Calculated properties

With MACE-MPA-0 (machine-learned potential), we obtain for monoclinic CoAu2AgSn4 (space group P2/m, #10) (uniaxially strained by +1% along [010]) an energy relative to the unstrained cell of 0.388 meV/atom and a uniaxial stress, positive in tension of 0.571 GPa.
With BLYP, we obtain for tetragonal YSc2N3 (space group I4/mmm, #139) (+1.6% equibiaxial strain in (001)) an energy relative to the unstrained cell of 6.588 meV/atom and a mean in-plane stress, positive in tension of 5.092 GPa.
With PET-OMAD-S (machine-learned potential), we obtain for rhombohedral LaGaO3 (space group R-3c) (+0.75% biaxial strain in the (0001) plane) an energy relative to the unstrained cell of 1.466 meV/atom and a mean in-plane stress, positive in tension of 2.452 GPa.
With DFT-PBE, we obtain for kesterite Cu2ZnSnSe4 (space group I-4, #82) (+2% equibiaxial strain in (001)) an energy relative to the unstrained cell of 3.761 meV/atom and a mean in-plane stress, positive in tension of 1.264 GPa.
With DFT-r2SCAN, we obtain for rhombohedral Sc2O3 (space group R-3c, #167) (uniaxially strained by -2% along [1-100]) an energy relative to the unstrained cell of 3.538 meV/atom and a uniaxial stress, positive in tension of -4.848 GPa.
With SevenNet-0 (machine-learned potential), we obtain for tetragonal Mg2ZnO3 (space group I4/mmm, #139) (biaxially strained by +1.5% in the (001) plane, cell otherwise fixed) an energy relative to the unstrained cell of 4.683 meV/atom and a mean in-plane stress, positive in tension of 4.926 GPa.
Calculations on monoclinic Sr2SbVO6 (space group Pm, #6) (+2% strain along [100], no Poisson relaxation) with SevenNet-l3i5 (machine-learned potential) yield an energy relative to the unstrained cell of 2.683 meV/atom and a uniaxial stress, positive in tension of 2.594 GPa.
With Stillinger-Weber (force field), we obtain for tetragonal ordered CdS0.4Se0.4Te0.2 (space group I-4m2, #119) (-0.75% equibiaxial strain in (100)) an energy relative to the unstrained cell of 1.031 meV/atom and a mean in-plane stress, positive in tension of -0.804 GPa.
With DFT-PBEsol, we obtain for hexagonal Ba2Ag2PBi (space group P-6m2, #187) (-1.5% equibiaxial strain in (11-20)) an energy relative to the unstrained cell of 3.199 meV/atom and a mean in-plane stress, positive in tension of -1.235 GPa.
With Stillinger-Weber (force field), we obtain for monoclinic ordered Cd0.2Zn0.8S0.8Te0.1Se0.1 (space group Pm, #6) (uniaxially strained by +0.75% along [100]) an energy relative to the unstrained cell of 0.398 meV/atom and a uniaxial stress, positive in tension of 0.772 GPa.
With PBE+D3(BJ), we obtain for trigonal ordered Mg0.5Zn0.5Te (space group P3m1, #156) (+1% equibiaxial strain in (0001)) an energy relative to the unstrained cell of 1.436 meV/atom and a mean in-plane stress, positive in tension of 0.761 GPa.
Calculations on a sheet of ordered ZrSe1.5S0.5 (biaxially strained in plane by -1.5%) with MACE-MPA-0 (machine-learned potential) yield an energy relative to the unstrained cell of 4.483 meV/atom and a mean in-plane stress, positive in tension of -1.188 N/m.
With MACE-MPA-0 (machine-learned potential), we obtain for cubic RhCuAl2 (space group Fm-3m, #225) (shear strain of +2.25% between the [001] and [110] directions) an energy relative to the unstrained cell of 1.961 meV/atom and a shear stress of 2.102 GPa.
Calculations on rhombohedral Zr3Ti4N7 (space group R3m, #160) (uniaxially strained by +1.5% along [0001]) with MACE-MPA-0 (machine-learned potential) yield an energy relative to the unstrained cell of 2.346 meV/atom and a uniaxial stress, positive in tension of 4.683 GPa.
Calculations on ZrTiO4 (space group Pmn21) (+0.8% biaxial strain in the (010) plane) with DFT-PBEsol yield an energy relative to the unstrained cell of 1.165 meV/atom and a mean in-plane stress, positive in tension of 1.380 GPa.
With PET-OMat-S (machine-learned potential), we obtain for monoclinic ordered Ge1.5Si1.5N4 (space group C2, #5) (uniaxially strained by -4.5% along [001]) an energy relative to the unstrained cell of 13.94 meV/atom and a uniaxial stress, positive in tension of -9.421 GPa.
Calculations on 21R-SiC (+0.8% equibiaxial strain in (10-10)) with MEAM (force field) yield an energy relative to the unstrained cell of 1.946 meV/atom and a mean in-plane stress, positive in tension of 3.724 GPa.
Calculations on Zr3Al3C5 (space group P63/mmc) (-1.5% biaxial strain in the (10-10) plane) with PET-OMat-S (machine-learned potential) yield an energy relative to the unstrained cell of 7.258 meV/atom and a mean in-plane stress, positive in tension of -6.469 GPa.
Calculations on rock-salt CaSe (space group Fm-3m) (+2.25% shear strain between [001] and [110]) with DFT-r2SCAN yield an energy relative to the unstrained cell of 1.202 meV/atom and a shear stress of 0.668 GPa.
With DFT-HSE06, we obtain for cubic AlB3As4 (space group P-43m, #215) (biaxially strained by -4.5% in the (001) plane, cell otherwise fixed) (remark: doubtful: it includes the strain energy of another functional's geometry) an energy relative to the unstrained cell of 79.08 meV/atom.
Calculations on trigonal ordered Ge0.25Si0.75 (space group P3m1, #156) (biaxially strained by +3% in the (0001) plane, cell otherwise fixed) with DFT-PBE yield an energy relative to the unstrained cell of 23.66 meV/atom and a mean in-plane stress, positive in tension of 5.566 GPa.
Calculations on SiGe (space group R-3m) (-2% biaxial strain in the (0001) plane) with GFN1-xTB (tight binding) yield an energy relative to the unstrained cell of 10.01 meV/atom and a mean in-plane stress, positive in tension of -3.577 GPa.
Calculations on Ca2HgSb (space group Fm-3m) (+3% biaxial strain in the (111) plane) with DFT-PBEsol (remark: doubtful) yield an energy relative to the unstrained cell of 10.22 meV/atom.
With MACE-MPA-0 (machine-learned potential), we obtain for wurtzite GaAs (biaxially strained by +2% in the (10-10) plane, cell otherwise fixed) an energy relative to the unstrained cell of 8.489 meV/atom and a mean in-plane stress, positive in tension of 2.686 GPa.